| Compound | Space group | System | Theory | Remark | Result | expt. |
|---|---|---|---|---|---|---|
| hexagonal SiC (4H, P6₃mc) with 1.0×10²¹ Bi atoms/cm³ occupying 2.08% of the Si positions | - | periodic array of neutral dopants, site beside 4 C (quasi-cubic), at the undoped r2SCAN lattice, a competing form, moved to the site beside 4 C (hexagonal), site symmetry 3m | r2SCAN | not checked against measurements | energy above the most stable configuration (3m site symmetry) 0.14 eV; mean NN distance dNN of Bi 2.154 Å; d_min(Bi–NN) 2.153 Å; largest distance from Bi to a nearest neighbor 2.158 Å; distance of Bi from the ideal lattice position 0.01 Å | - |
| orthorhombic Ni₂Si (012) | Pnma | outer planes as cut: Si/Si/Ni/Ni at depths of 0.0/0.1/0.4/0.5 Å, axes: 5.0 × 3.7 × 7.0 Å | RPBE//rev-vdW-DF2 | not checked against measurements | work function Φ 4.8 eV | Ni2Si (Pnma): work function = 4.94 eV |
| InGaZnO₄ with an amorphous structure | - | O atom (bonded to 1 In and 3 Zn; to 1 Ga and 3 Zn without the defect; 3.41 Å from the defect) at interstitial H (charge -1; as a hydroxyl; nearest metals Ga at 2.2 Å, Zn at 2.3 Å, Ga at 2.7 Å, Ga at 2.7 Å and In at 3.0 Å) | r2SCAN | not checked against measurements; a learned potential made the glass; metals trap two of the electrons, and in HSE06 such forms are almost never as stable as charge +1; without the cell's charged background, about 0.2 eV higher per unit of positive charge; with the core hole its sign may differ | initial-state O 1s core-level shift (CLS) from the mean O binding energy in the defect-free film -0.74 eV; initial-state oxygen 1s core-electron binding energy minus that of the same atom without the defect -1.34 eV | - |
| vacancy-compensated Ni-doped Pca2₁ ZrO₂, Ni on 6.25% of cation sites and vacancies on 3.12% of O sites | - | stress-free, one quasi-random Zr30Ni2O62 cell, uniform polarization reversal through the tetragonal structure | r2SCAN+rVV10 | - | mean distance moved by the anions relative to the cations 0.484 Å; average dynamical charge per anion along the switching path -1.99 e | - |